First-principles data

r2SCAN+rVV10 run on SnZnCs2S4 (C2, No. 5) finished: mass density = 3.80 g/cm³, signed distance to the hull of all other phases (positive above) = 24 meV/atom, E_coh = 3.47 eV/atom
r2SCAN+rVV10 run on Ti24ZnCu3Se48I (Pm, No. 6) finished: mass density = 4.85 g/cm³, signed distance to the hull of all other phases (positive above) = 34 meV/atom, E_coh = 4.62 eV/atom, DOS(E_F) = 0.37 per eV per atom
r²SCAN run on AgCu5Ba3Li (P21/m, No. 11) finished: mass density = 5.59 g/cm³, signed distance to the hull of all other phases (positive above) = 96 meV/atom, E_coh = 2.99 eV/atom, DOS(E_F) = 0.47 per eV per atom
r2SCAN+rVV10 run on Bi2GeTe5 (P-1) finished: mass density = 6.62 g/cm³, signed distance to the hull of all other phases (positive above) = 121 meV/atom, E_coh = 2.79 eV/atom
r2SCAN+U run on Cr8Al7TlSb8O48 (Cmm2, No. 35) finished: mass density = 5.78 g/cm³, signed distance to the hull of all other phases (positive above) = 46 meV/atom
r²SCAN run on TiZr2Si4SbSe (Amm2, No. 38) finished: mass density = 5.68 g/cm³, signed distance to the hull of all other phases (positive above) = 19 meV/atom, E_coh = 5.21 eV/atom, DOS(E_F) = 0.21 per eV per atom
GGA-PBEsol run on Ni4YbSi (Cmmm, No. 65) finished: mass density = 9.28 g/cm³, DOS(E_F) = 0.86 per eV per atom
GGA-PBEsol run on CsNi3Ge4 (R-3m) finished: mass density = 6.45 g/cm³, signed distance to the hull of all other phases (positive above) = 88 meV/atom, DOS(E_F) = 0.52 per eV per atom
r2SCAN+rVV10 run on LiCaV3MoO12 (C2/m) finished: mass density = 3.75 g/cm³, E_coh = 5.85 eV/atom
GGA-PBEsol run on Zn7CdAs8O28 (P1, No. 1) finished: mass density = 5.11 g/cm³
r2SCAN+rVV10 run on Sn4CdSe5 (P3m1, No. 156) finished: mass density = 5.85 g/cm³, signed distance to the hull of all other phases (positive above) = 55 meV/atom, E_coh = 3.34 eV/atom
r²SCAN run on SnCu3 (P63/mmc, No. 194) finished: mass density = 9.15 g/cm³, signed distance to the hull of all other phases (positive above) = 26 meV/atom, E_coh = 3.71 eV/atom, DOS(E_F) = 0.24 per eV per atom [experimental value: SnCu3 (phase not stated): density = 8.9 g/cm³ (298 K)]
r2SCAN+U run on V2La5O12 (C2, No. 5) finished: mass density = 5.73 g/cm³, signed distance to the hull of all other phases (positive above) = 26 meV/atom
r2SCAN+rVV10 run on Bi2Sr7S10 (C2, No. 5) finished: mass density = 4.23 g/cm³, signed distance to the hull of all other phases (positive above) = 78 meV/atom, E_coh = 4.49 eV/atom
revTPSS run on Ta2W2Pt (P4/nmm) finished: mass density = 18.84 g/cm³, DOS(E_F) = 0.46 per eV per atom
r²SCAN run on MgCu5Ba6Li5Ge4Si2S24 (P1, No. 1) finished: mass density = 3.58 g/cm³, signed distance to the hull of all other phases (positive above) = 17 meV/atom, E_coh = 4.20 eV/atom
r²SCAN run on ilmenite-type SnCaO3 finished: mass density = 5.14 g/cm³, signed distance to the hull of all other phases (positive above) = 12 meV/atom, E_coh = 5.23 eV/atom [experimental value: SnCaO3 (perovskite type, Pnma): density = 5.572 g/cm³ (X-ray cell volume)]
r²SCAN run on Zr24Li11N36 (Pmmm, No. 47) finished: mass density = 5.45 g/cm³, E_coh = 6.27 eV/atom, DOS(E_F) = 0.113 per eV per atom
r²SCAN run on Hg2OsReHf3 (Cmcm, No. 63) finished: mass density = 16.19 g/cm³, E_coh = 5.45 eV/atom, DOS(E_F) = 0.481 per eV per atom
r²SCAN run on IrGa3Mg2O8 (R-3m, No. 166) finished: mass density = 6.44 g/cm³, E_coh = 5.09 eV/atom
r2SCAN+D4 run on TiGaTe3Cl (P-3m1, No. 164) finished: mass density = 4.99 g/cm³, signed distance to the hull of all other phases (positive above) = 78 meV/atom, DOS(E_F) = 0.17 per eV per atom
r²SCAN run on Th3As5S (P21/c, No. 14) finished: mass density = 8.45 g/cm³, signed distance to the hull of all other phases (positive above) = 75 meV/atom, E_coh = 5.26 eV/atom, DOS(E_F) = 0.14 per eV per atom
r²SCAN run on ScFe2 (Fd-3m) finished: mass density = 5.98 g/cm³, signed distance to the hull of all other phases (positive above) = -75 meV/atom, E_coh = 4.61 eV/atom, DOS(E_F) = 0.64 per eV per atom
r²SCAN run on BePd2 (I4/mmm, No. 139) finished: mass density = 9.92 g/cm³, signed distance to the hull of all other phases (positive above) = -16 meV/atom, E_coh = 4.50 eV/atom, DOS(E_F) = 0.30 per eV per atom